Computed values

Task: estimate the hybrid DFT (HSE06) result for Cr replacing Ti in L12 Pt3Ti [Pm-3m] (1 in 8).
Answer: spin polarisation near the Fermi level 26.00 %, net spin moment of the cell 4.023 μB and largest spin moment on one atom 3.833 μB

Q: What does WC give for a (100)-oriented film of Au3Mn (about 8 Å thick, with Ag for the outermost Au) (remark: doubtful)?
A: The spin polarisation near the Fermi level is -31.94 %.

Q: What does DFT (r2SCAN) give for Sc replacing Y in tetragonal CoYSi [P4/nmm] (1 in 8)?
A: The spin polarisation near the Fermi level is 10.02 % and the largest spin moment on one atom is 0.124 μB.

Q: What does hybrid DFT (HSE06) give for a hexagonal InNi3(0001) slab [P63/mmc] (6.2 Å film) (remark: doubtful)?
A: The spin polarisation near the Fermi level is -8.06 %.

Q: What does DFT (r2SCAN) give for a tetragonal NiCo2(001) slab [I41/amd] (15.5 Å film) (remark: doubtful)?
A: The spin polarisation near the Fermi level is -63.78 %.

Task: estimate the BLYP result for Mn substituting for Mg in MgSc3S [Pm-3m] (1 in 8).
Answer: spin polarisation near the Fermi level -3.77 %, net spin moment of the cell 3.291 μB and largest spin moment on one atom 3.759 μB

Task: estimate the N12 result for Co replacing Pd (site 1 of 5) in tetragonal Pd12Hf3Mg [P4/mmm] (1 in 24).
Answer: spin polarisation near the Fermi level -42.38 %, net spin moment of the cell 2.255 μB and largest spin moment on one atom 1.756 μB

Q: What does r2SCAN+rVV10 give for monoclinic Ni3Ag3TeO8 [C2/m] (remark: doubtful: the average over energy may be far from the value at the Fermi level itself, and can even change the other way)?
A: The spin polarisation near the Fermi level is 89.40 %.

Q: What does DFT (PBEsol) give for Ti replacing vanadium in orthorhombic V2CaO4 [Cmcm] (1 in 12) (remark: doubtful: the cells may be in different spin or electronic states, so their differences needn't come from the stated change)?
A: The spin polarisation near the Fermi level is 15.61 %, the net spin moment of the cell is 6.607 μB and the largest spin moment on one atom is 1.339 μB.

Task: estimate the hybrid DFT (HSE06) result for a tetragonal CrLuO4(110) slab [I41/amd] (7.4 Å film).
Answer: spin polarisation near the Fermi level 100 % and largest spin moment on one atom 1.607 μB

Q: What does r2SCAN+rVV10 give for W replacing vanadium (site 1 of 2) in rhombohedral V2TaTiO6 [R3] (1 in 8)?
A: The spin polarisation near the Fermi level is -21.96 %, the net spin moment of the cell is 19 μB and the largest spin moment on one atom is 2.140 μB.

Q: What does DFT (r2SCAN) give for Eu replacing Ba (site 2 of 2) in trigonal BiHf2Ba3O9 [P-3] (1 in 9)?
A: The spin polarisation near the Fermi level is 54.71 %, the net spin moment of the cell is 4.002 μB and the largest spin moment on one atom is 6.500 μB.

Q: What does r2SCAN+rVV10 give for a tetragonal Al5CoMn4(110) slab [P4/mmm] (7.8 Å film) (remark: doubtful)?
A: The spin polarisation near the Fermi level is -36.92 %.

Q: What does DFT (r2SCAN) give for a (101) film of CoIn2 (about 8 Å thick, with Ir for the outermost Co)?
A: The spin polarisation near the Fermi level is -17.81 % and the largest spin moment on one atom is 1.003 μB.

Task: estimate the hybrid DFT (HSE06) result for Hf replacing Ti in rhombohedral NiCo3Ti2 [R-3m] (1 in 8).
Answer: spin polarisation near the Fermi level -19.84 %, net spin moment of the cell 9.579 μB and largest spin moment on one atom 1.910 μB

Task: estimate the BEEF-vdW result for a tetragonal RuMoV(100) slab [P4/nmm] (4.5 Å film).
Answer: spin polarisation near the Fermi level 23.34 % and largest spin moment on one atom 1.259 μB

Q: What does DFT (LDA) give for a tetragonal GaPt2Fe(100) slab [I4/mmm] (7.8 Å film) (remark: doubtful)?
A: The spin polarisation near the Fermi level is -58.93 %.

Q: What does MS-B86bl give for Sn substituting for Al (site 2 of 2) in VFe4Al3 [P4/mmm] (1 in 12) (remark: doubtful: the average over energy may be far from the value at the Fermi level itself, and can even change the other way)?
A: The spin polarisation near the Fermi level is -48.26 %.

Task: estimate the DFT (r2SCAN) result for an orthorhombic TiWHf2O8(010) slab [Cmm2] (10.1 Å film) (remark: doubtful).
Answer: spin polarisation near the Fermi level 98.28 % and largest spin moment on one atom 0.522 μB

As measured, Rh2CeGe2 (I4/mmm) has an ordered moment of 2.15 μB (for Ce).
Task: estimate the HISS result for tetragonal Rh2CeGe2 [I4/mmm] (remark: doubtful).
Answer: spin polarisation near the Fermi level -2.55 % and largest spin moment on one atom 0.979 μB

Task: estimate the DFT (r2SCAN) result for the (010) surface of Co5CuAl6 [Cmmm] (6.1 Å film).
Answer: spin polarisation near the Fermi level -11.96 % and largest spin moment on one atom 0.752 μB

Q: What does DFT (LDA) give for Fe substituting for Ti (6-fold site) in TiO [P-62m] (1 in 18)?
A: The spin polarisation near the Fermi level is -2.77 %, the net spin moment of the cell is 4.599 μB and the largest spin moment on one atom is 3.388 μB.

Task: estimate the DFT (PBEsol) result for a trigonal CuNiCo2(11-20) slab [P3m1] (3.7 Å film) (remark: doubtful).
Answer: spin polarisation near the Fermi level -68.61 %

Measurements on MgCe (Pm-3m) find an ordered moment of 1.85 μB (CsCl type, for Ce, 4.2 K).
Q: What does BEEF-vdW give for MgCe [Pm-3m] (remark: doubtful)?
A: The spin polarisation near the Fermi level is 70.20 % and the largest spin moment on one atom is 0.828 μB.

Task: estimate the DFT (PBEsol) result for a tetragonal Cu2RhFe(100) slab [I-4m2] (3.7 Å film) (remark: doubtful).
Answer: spin polarisation near the Fermi level 15.51 %

Task: estimate the DFT (PBEsol) result for a tetragonal CoMn4Ti5(110) slab [P4/mmm] (8.3 Å film) (remark: doubtful).
Answer: spin polarisation near the Fermi level -34.54 %

Q: What does DFT (PBEsol) give for vanadium replacing Ti (site 1 of 3) in tetragonal Pd4RhTi5 [P4/mmm] (1 in 20) (remark: doubtful)?
A: The spin polarisation near the Fermi level is -0.10 % and the net spin moment of the cell is 0.511 μB.

Q: What does DFT (r2SCAN) give for a 2D form of VSe5?
A: The spin polarisation near the Fermi level is 39.76 % and the largest spin moment on one atom is 1.304 μB.

Q: What does DFT (r2SCAN) give for an orthorhombic VTiGe(100) slab [Pnma] (6.6 Å film)?
A: The spin polarisation near the Fermi level is 20.32 % and the largest spin moment on one atom is 2.432 μB.

Task: estimate the hybrid DFT (HSE06) result for a cubic InAu2Gd(110) slab [Fm-3m] (4.9 Å film) (remark: doubtful).
Answer: spin polarisation near the Fermi level 1.14 %

Task: estimate the hybrid DFT (HSE06) result for neutral Li in an interstitial position in fluorite PuO2 (24-atom cell) (remark: doubtful).
Answer: spin polarisation near the Fermi level 100 %

Task: estimate the DFT (LDA) result for a trigonal SnFe5(10-10) slab [P-3m1] (3.5 Å film) (remark: doubtful).
Answer: spin polarisation near the Fermi level -55.31 %